Simulation summary

Within rev-vdW-DF2, CH2CH2OH* + O* → CHCH2OH* + OH* on Ru(0001) is found to have a TS C···H distance (bond cleavage) of 1.56 angstrom, a H-O separation at the saddle point for the nascent bond of 1.27 angstrom, a ν_imag of the transition state (magnitude, slab frozen) of 1523 cm⁻¹, a q_ads(TS), net Bader charge of -0.98 e and a zero-point vibrational energy correction to the forward reaction barrier of -0.15 eV.